First-principles data

Within r²SCAN, Nb₃V₂W₂ (space group C2/m, no. 12) is found to have a plasma energy of 6.12 eV, an RMS Fermi velocity of 4.62 ×10⁵ m/s, an electrical resistivity times electron MFP of 6.54 ×10⁻¹⁶ Ω m², a smallest intraband plasma frequency of 4.88 eV, a maximum Drude plasma frequency of 7.22 eV and a ρλ along the most favorable axis of 4.65 ×10⁻¹⁶ Ω m². Within r²SCAN, Mg₂Ni₃In (space group P6₃/mmc, no. 194) is found to have a plasma energy of 4.49 eV, an RMS Fermi velocity of 4.60 ×10⁵ m/s, an electrical resistivity times electron MFP of 11.7 ×10⁻¹⁶ Ω m², a smallest intraband plasma frequency of 3.63 eV, a maximum Drude plasma frequency of 5.84 eV and a ρλ along the most favorable axis of 6.92 ×10⁻¹⁶ Ω m². Pd6PtCu5 (space group P2/m) was studied in r²SCAN, where its plasma energy equals 4.41 eV, its RMS Fermi velocity equals 3.96 ×10⁵ m/s, its electrical resistivity times electron MFP equals 11.8 ×10⁻¹⁶ Ω m², its smallest intraband plasma frequency equals 3.47 eV, its maximum Drude plasma frequency equals 5.11 eV and its ρλ along the most favorable axis equals 8.89 ×10⁻¹⁶ Ω m². Ca₂Pt₁₂Ge₇ (space group P3̄, no. 147) was studied in r²SCAN, where its plasma energy equals 2.69 eV, its RMS Fermi velocity equals 3.44 ×10⁵ m/s, its electrical resistivity times electron MFP equals 26.5 ×10⁻¹⁶ Ω m², its smallest intraband plasma frequency equals 2.45 eV, its maximum Drude plasma frequency equals 3.12 eV and its ρλ along the most favorable axis equals 21.1 ×10⁻¹⁶ Ω m². Within r²SCAN, Sr₂Au₃InGe₄ (space group P4̄m2, no. 115) is found to have a plasma energy of 4.29 eV, an RMS Fermi velocity of 7.59 ×10⁵ m/s, an electrical resistivity times electron MFP of 21.3 ×10⁻¹⁶ Ω m², a smallest intraband plasma frequency of 2.88 eV, a maximum Drude plasma frequency of 4.84 eV and a ρλ along the most favorable axis of 17.4 ×10⁻¹⁶ Ω m². Within r²SCAN, Sr2Pd4Sn3As (space group P-4m2) is found to have a plasma energy of 4.31 eV, an RMS Fermi velocity of 6.08 ×10⁵ m/s, an electrical resistivity times electron MFP of 16.9 ×10⁻¹⁶ Ω m², a smallest intraband plasma frequency of 2.63 eV, a maximum Drude plasma frequency of 4.94 eV and a ρλ along the most favorable axis of 12.7 ×10⁻¹⁶ Ω m². Ca2NiPt3Ga4 (space group P-4m2) was studied in r²SCAN, where its plasma energy equals 4.23 eV, its RMS Fermi velocity equals 5.27 ×10⁵ m/s, its electrical resistivity times electron MFP equals 15.5 ×10⁻¹⁶ Ω m², its smallest intraband plasma frequency equals 3.47 eV, its maximum Drude plasma frequency equals 4.56 eV and its ρλ along the most favorable axis equals 12.7 ×10⁻¹⁶ Ω m². Sc₂PtGa (space group P2₁/m, no. 11) was studied in r²SCAN, where its plasma energy equals 3.16 eV, its RMS Fermi velocity equals 4.14 ×10⁵ m/s, its electrical resistivity times electron MFP equals 21.8 ×10⁻¹⁶ Ω m², its smallest intraband plasma frequency equals 2.12 eV, its maximum Drude plasma frequency equals 4.29 eV and its ρλ along the most favorable axis equals 12.6 ×10⁻¹⁶ Ω m². VNiP (space group P6̄2m, no. 189) was studied in r²SCAN, where its plasma energy equals 1.93 eV, its RMS Fermi velocity equals 1.51 ×10⁵ m/s, its electrical resistivity times electron MFP equals 21.2 ×10⁻¹⁶ Ω m², its smallest intraband plasma frequency equals 1.42 eV, its maximum Drude plasma frequency equals 2.67 eV and its ρλ along the most favorable axis equals 11.5 ×10⁻¹⁶ Ω m². Within r²SCAN, Sc₄PdPt₂Ag (space group R3̄m, no. 166) is found to have a plasma energy of 4.98 eV, an RMS Fermi velocity of 5.47 ×10⁵ m/s, an electrical resistivity times electron MFP of 11.5 ×10⁻¹⁶ Ω m², a smallest intraband plasma frequency of 4.80 eV, a maximum Drude plasma frequency of 5.07 eV and a ρλ along the most favorable axis of 11.1 ×10⁻¹⁶ Ω m². Within r²SCAN, PdAgZnGa (space group F4̄3m, no. 216) is found to have a plasma energy of 8.46 eV, an RMS Fermi velocity of 12.2 ×10⁵ m/s and an electrical resistivity times electron MFP of 8.36 ×10⁻¹⁶ Ω m². SrYSe2 (space group R-3m) was studied in r²SCAN+rVV10, where its plasma energy equals 4.25 eV, its RMS Fermi velocity equals 6.97 ×10⁵ m/s, its electrical resistivity times electron MFP equals 19.7 ×10⁻¹⁶ Ω m², its smallest intraband plasma frequency equals 3.67 eV, its maximum Drude plasma frequency equals 4.51 eV and its ρλ along the most favorable axis equals 17.7 ×10⁻¹⁶ Ω m². Ca2NiCu3Sb4 (space group P-4m2) was studied in r²SCAN, where its plasma energy equals 4.13 eV, its RMS Fermi velocity equals 6.02 ×10⁵ m/s, its electrical resistivity times electron MFP equals 19.2 ×10⁻¹⁶ Ω m², its smallest intraband plasma frequency equals 3.25 eV, its maximum Drude plasma frequency equals 4.51 eV and its ρλ along the most favorable axis equals 16.5 ×10⁻¹⁶ Ω m². Within r²SCAN, Sc₂NiAuC (space group P4/mmm, no. 123) is found to have a plasma energy of 4.47 eV, an RMS Fermi velocity of 4.31 ×10⁵ m/s, an electrical resistivity times electron MFP of 11.6 ×10⁻¹⁶ Ω m², a smallest intraband plasma frequency of 4.02 eV, a maximum Drude plasma frequency of 5.27 eV and a ρλ along the most favorable axis of 9.07 ×10⁻¹⁶ Ω m². Within r²SCAN+rVV10, Ca12Bi4N3Se (space group Im-3m) is found to have a plasma energy of 2.15 eV, an RMS Fermi velocity of 5.26 ×10⁵ m/s and an electrical resistivity times electron MFP of 56.8 ×10⁻¹⁶ Ω m². Within r²SCAN, ZrNb₅Mo₆ (space group Immm, no. 71) is found to have a plasma energy of 7.41 eV, an RMS Fermi velocity of 7.35 ×10⁵ m/s, an electrical resistivity times electron MFP of 6.94 ×10⁻¹⁶ Ω m², a smallest intraband plasma frequency of 6.76 eV, a maximum Drude plasma frequency of 7.98 eV and a ρλ along the most favorable axis of 6.05 ×10⁻¹⁶ Ω m².